With AM05, we obtain for tungsten molybdenum antimonide (WMoSb2) (space group P-6m2) (remark: doubtful: it includes the strain energy of another functional's geometry) a ΔH_f of 0.45 eV per atom.

Calculations on In5P3As2 (space group R3m) with GGA-PBE yield a ΔH_f of -0.23 eV per atom.

Calculations on Sc3In2N5 (space group R-3m) with GGA-PBE (remark: doubtful: it includes the strain energy of another functional's geometry) yield a ΔH_f of -1.04 eV per atom.

With MACE-MPA-0 (machine-learned potential), we obtain for Hg6Si2O7 (space group C2/m) (remark: doubtful: it includes the strain energy of another functional's geometry) a ΔH_f of -1.38 eV per atom.

Calculations on MgZn4Se3Te2 (space group Cm) with GGA-PBEsol yield a ΔH_f of -0.65 eV per atom.

Calculations on Ca2Ir2S5O (space group Amm2) with SevenNet-l3i5 (machine-learned potential) yield a ΔH_f of -0.89 eV per atom.

With RPBE, we obtain for hafnium titanium niobium nitride (HfTiNbN3) (space group I4mm) (remark: doubtful: it includes the strain energy of another functional's geometry) a ΔH_f of -1.47 eV per atom.

Calculations on Cd6Zn3HgSe2Te8 (space group C2) with r²SCAN yield a ΔH_f of -0.55 eV per atom.

Calculations on TaAsP (space group P2/m) with SevenNet-l3i5 (machine-learned potential) yield a ΔH_f of -0.54 eV per atom.

With GGA-PBEsol, we obtain for CdMgSSe (space group R3m) a ΔH_f of -0.95 eV per atom.

Calculations on In4N3As (space group Cm) with LAK (remark: doubtful: it includes the strain energy of another functional's geometry) yield a ΔH_f of -0.03 eV per atom.

Calculations on cesium potassium selenide (CsK3Se6) (space group Cm) with GGA-PBE yield a ΔH_f of -0.81 eV per atom.